DFT results

crystal	case	functional	remark	result
amorphous HfSiO4	reaction Si-O + H2 → Si-H + H-O of one molecule with one Si-O bond, at the bond with the lowest transition state found	PBE0-D3(BJ) on r2SCAN+rVV10 geometries	barely checked against measurements; a learned potential made the glass; probably about 0.2 eV too low, to judge by coupled cluster on molecules; the search is unsure in glasses with a metal; the attacked bond doesn't fully break	E_act with respect to the molecule's most favorable state next to the bond 1.27 eV
bare TiN(100)	reaction Hf(MeCp)2Me(OMe) → Hf(MeCp)2Me* + OMe* (Hf(MeCp)2Me(OMe) = methoxo(methyl)bis(methylcyclopentadienyl)hafnium), 1.16 nm² cell	rev-vdW-DF2//r2SCAN+rVV10	r2SCAN+rVV10 missed its lab check on barriers	barrier height measured from the adsorbed state 0.98 eV; TS energy relative to separated reactants -0.07 eV
α-cristobalite SiO2(101) surface with a single-silanol density of 4.9 nm⁻²	reaction O-AlMe2* + H → O-AlMe(CH2)* + H2 (hydrogen abstraction by a radical; following O-H* + AlMe3 → O-AlMe2* + CH4; the grafted Al is bonded to one O and one OH of the surface), 1.63 nm² supercell	HSE06-D3(BJ)//r2SCAN+rVV10	not checked against measurements	ΔE‡ (from the adsorbed state) 0.28 eV; transition state energy with respect to the isolated reactants 0.26 eV; reverse activation energy from the adsorbed products 0.44 eV; effective energy barrier including the desorption step (largest climb from any state to any later state) 0.28 eV
hydroxylated α-Al2O3(0001), with 5.1 terminal OH and 5.1 bridging OH per nm²	etch step *Al + *OH + HF(g) → *Al-F + H2O(g) (HF turning OH into H2O), 1.37 nm² cell	rev-vdW-DF2//r2SCAN+rVV10	not checked against measurements	barrier height measured from the adsorbed state 0.20 eV; TS energy relative to separated reactants -0.65 eV; reverse activation energy from the adsorbed products 0.69 eV; overall activation barrier including product desorption (maximum energy increase from any state to a subsequent one) 0.84 eV
bare (110) face of molybdenum	reaction OctPO3H2 → C8H18O3P* + H* (by C-H scission; OctPO3H2 = octylphosphonic acid), surface cell area 1.54 nm²	r2SCAN+rVV10	this method missed its lab check on barriers; crowded by its periodic images	barrier height measured from the adsorbed state 0.74 eV
otherwise H-covered Ge(001)-2×1, strained by −3.0% in its plane	reaction Cl* + H* → HCl(g) (recombinative desorption; both atoms leave one Ge atom) with both atoms from the first of two neighbouring top atoms that aren't dimerised (GeH-Cl and GeH-H), 2.41 nm² cell	r2SCAN+rVV10	this method missed its lab check on barriers	activation energy 1.85 eV; reverse activation energy from the adsorbed products 0.67 eV
H-covered Si(110) with one adatom bound to each topmost Si	etch step (*Si)(*SiH)2Si(OH) + H2O(g) → (*Si)(*SiH)Si(OH)2 + *SiH2 (H2O breaking the Si-Si chain bond), cell area 1.25 nm²	HSE06-D3(BJ)//r2SCAN+rVV10 with a CCSD(T) cluster correction	r2SCAN+rVV10 missed its lab check on barriers	barrier height ΔE‡ above the adsorbed pre-reaction complex 2.47 eV; barrier height relative to the separated reactants 2.16 eV; reverse barrier height 1.87 eV
amorphous HfF4	ligand transfer F* + HCl → Cl* + HF, which hands Cl to a top Hf atom (originally bonded to 6 F), 1.39 nm² supercell	rev-vdW-DF2//r2SCAN+rVV10	r2SCAN+rVV10 missed its lab check on barriers; one site of one small amorphous model	barrier height measured from the adsorbed state 0.33 eV; TS energy relative to separated reactants -0.09 eV; reverse activation energy from the adsorbed products 0.13 eV; overall activation barrier including product desorption (maximum energy increase from any state to a subsequent one) 0.63 eV
pristine GaN(11-20)	reaction N2H4(g) → N2H3* + H* (dissociative adsorption; N2H3 goes to the Ga atom and H to the N atom) at two bonded surface atoms (bare Ga and bare N), cell area 1.14 nm²	HSE06-D3(BJ)//r2SCAN+rVV10	r2SCAN+rVV10 missed its lab check on barriers	intrinsic activation energy (adsorbed state to transition state) 1.64 eV; E_TS relative to the separated reactants -0.40 eV; activation barrier for the reverse reaction 1.61 eV
H-terminated Si0.5Ge0.5(100)-(2×1) with one H per dimer atom	reaction Si-H* + ZnEt2 → Si-ZnEt* + C2H6 (ligand exchange on a hydrogen-ended surface), 1.22 nm² supercell	r2SCAN+rVV10	not checked against measurements; one random arrangement of the alloy	ΔE‡ (from the adsorbed state) 1.30 eV; transition state energy with respect to the isolated reactants 0.75 eV; reverse activation energy from the adsorbed products 2.11 eV; effective energy barrier including the desorption step (largest climb from any state to any later state) 1.30 eV
bare (110) face of tungsten	reaction acetone → C3H5O* + H* (by C-H scission), surface cell area 1.13 nm²	RPBE//r2SCAN+rVV10	r2SCAN+rVV10 missed its lab check on barriers; the adsorbed molecule has a nearly broken bond	barrier height measured from the adsorbed state 0.54 eV
Re(0001) with 1.0×10¹⁴ Cl/cm² on its terrace	etch step *ReCl2 + *Cl → ReCl3(g) (the Re is an adatom, and takes Cl from the terrace), 1.05 nm² supercell	rev-vdW-DF2//r2SCAN+rVV10	not checked against measurements; a higher saddle may lie on the way	activation energy 1.05 eV; reverse activation energy from the adsorbed products 0.02 eV